{"formula": "Bi2Si3O9", "sg": "P63/m, #176", "case": "Ti substitutional on Bi, 1 of 4 replaced", "xc": "DFT-PBEsol", "net magnetic moment of the simulation cell (spin only) [μB]": 1, "maximum site-projected spin moment [μB]": 0.581}
{"formula": "intermetallic La2Pd6Sn", "sg": "P-3, #147", "xc": "DFT-r2SCAN", "lattice parameter a [Å]": 5.802, "cell parameter along the c axis [Å]": 6.180}
{"formula": "Pt2In3", "sg": "P-3m1", "case": "Au substituting for In (11-fold site), 1 in 18", "xc": "OFR2", "remark": "doubtful: it includes the strain energy of another functional's geometry", "energy of substitution [eV]": 0.68}
{"formula": "magnesium scandium zirconium carbide MgScZr2C", "sg": "P4/mmm, #123", "case": "Mn substitutional on Mg, 1 of 8 replaced", "xc": "HISS", "N(E) within ~0.4 eV of E_F [states/eV per atom]": 0.358, "DOS spin polarization near E_F [%]": -3.68, "net magnetic moment of the simulation cell (spin only) [μB]": 3.742, "maximum site-projected spin moment [μB]": 4.755}
{"formula": "intermetallic Ag4CuIn", "sg": "Cm, #8", "case": "neutral H interstitial, 36 atoms per supercell", "xc": "DFT-r2SCAN", "N(E) within ~0.4 eV of E_F [states/eV per atom]": 0.253}
{"formula": "europium copper gold germanide EuCuAuGe2", "sg": "F222, #22", "xc": "SevenNet-l3i5 (machine-learned potential)", "ΔE_mix vs. I4/mmm EuCu2Ge2 and I4/mmm EuAu2Ge2 [meV atom⁻¹]": 6.278}
{"formula": "scandium iodide", "sg": "R-3, #148", "case": "two-dimensional structure, 4 layers thick", "xc": "HISS", "computed smallest valence-to-conduction band gap at the same k-point [eV]": 3.855}
{"formula": "intermetallic Sc2RuCo", "sg": "P4/mmm, #123", "case": "(110) surface, 11.1 Å thin film", "xc": "optB86b-vdW", "remark": "doubtful", "N(E) within ~0.2 eV of E_F [states/eV per atom]": 0.868}
{"formula": "intermetallic ZrPd6Zn", "sg": "P4/mmm, #123", "case": "neutral missing Zr atom, 32 atoms per supercell", "xc": "DFT-r2SCAN", "N(E) within ~0.4 eV of E_F [states/eV per atom]": 0.739}
{"formula": "intermetallic TaVW4", "sg": "P4/mmm, #123", "case": "neutral Ta-on-W antisite (next to 4 Ta, 1 V and 9 W), 24 atoms per supercell, pure elements as reference", "xc": "DFT-HSE06", "remark": "doubtful: it includes the strain energy of another functional's geometry", "formation enthalpy [eV]": 0.24}
{"formula": "Ba3Hf2ZrO9", "sg": "P-3m1", "case": "N substituting for O (next to 1 Hf and 1 Zr), 1 in 18", "xc": "N12-SX", "net magnetic moment of the simulation cell (spin only) [μB]": 1}
{"formula": "ordered CdSe0.5Te0.5", "sg": "Pmm2, #25", "case": "Cl substitutional on Se (site 2 of 3), 1 of 6 replaced", "xc": "DFT-HSE06", "computed widest gap in the density of states around E_F [eV]": 0.991, "computed energy gap between occupied and unoccupied states [eV]": 0.000}
{"formula": "Co3B2O6", "sg": "Pnnm, #58", "case": "Cu substitutional on Co (site 1 of 2), 1 of 12 replaced", "xc": "DFT-r2SCAN", "remark": "not the ground state", "net magnetic moment of the simulation cell (spin only) [μB]": 34, "maximum site-projected spin moment [μB]": 2.674}
{"formula": "intermetallic Nb2Rh", "sg": "I4/mcm, #140", "case": "(100) surface, 12.4 Å thin film", "xc": "r2SCAN+SOC", "N(E) within ~0.2 eV of E_F [states/eV per atom]": 1.056}
{"formula": "SrPtTeO6", "sg": "P312, #149", "case": "(11-20) surface, 10.5 Å thin film", "xc": "DFT-r2SCAN", "E_vac − E_VBM [eV]": 6.06}
{"formula": "CuIrS2", "case": "(11-20) film, about 14 Å thick (on the ordered crystal's own axes)", "xc": "DFT-HSE06", "E_vac − E_VBM [eV]": 5.72}
{"formula": "ordered Hf1.5Zr0.5CSn", "sg": "P3m1, #156", "case": "neutral Zr-on-Hf antisite (site 2 of 3), 32 atoms per supercell", "xc": "r2SCAN+SOC", "N(E) within ~0.4 eV of E_F [states/eV per atom]": 0.347}
{"formula": "Cd6SSe2Te3", "sg": "Pmm2, #25", "case": "neutral interstitial Te, 24 atoms per supercell", "xc": "DFT (LDA)", "computed widest gap in the density of states around E_F [eV]": 0.226, "computed energy gap between occupied and unoccupied states [eV]": 0.226}
{"formula": "ordered Mg0.25Cd0.75Se0.5Te0.5", "sg": "Cm, #8", "xc": "DFT-r2SCAN", "mean interatomic distance between selenium and its 4 nearest neighbouring atoms [Å]": 2.647}
{"formula": "intermetallic Nb3Al2", "sg": "P4/mbm, #127", "case": "(100) surface, 13.9 Å thin film", "xc": "PET-MAD-S 1.6 (machine-learned potential)", "surface energy per unit area [J/m2]": 2.61}
{"formula": "Zr4V2C3N3", "sg": "P3m1, #156", "case": "Mo substitutional on vanadium (next to 6 N), 1 of 6 replaced", "xc": "DFT-r2SCAN", "lattice parameter a [Å]": 3.229, "cell parameter along the c axis [Å]": 15.32, "mean dopant–neighbour distance over the 6 closest atoms [Å]": 2.215, "relative change in volume per atom [%]": 0.564}
{"formula": "barium zinc titanium selenide BaZnTiSe4", "sg": "P4/nbm, #125", "case": "(100) surface, 16.3 Å thin film", "xc": "DFT-r2SCAN", "E_vac − E_VBM [eV]": 6.08}
{"formula": "intermetallic Ga5Al7", "sg": "C2/m, #12", "case": "(100) surface, 13.1 Å thin film", "xc": "MACE-MPA-0 (machine-learned potential)", "surface energy per unit area [J/m2]": 0.63}
{"formula": "intermetallic ScAu2Zn2Ga", "sg": "P-3m1, #164", "case": "(11-20) surface, 8.9 Å thin film", "xc": "DFT-PBEsol", "work function φ [eV]": 4.31}